1. KMgCl2F (P4/mmm, no. 123): r2SCAN average volume per atom 20 Å3/atom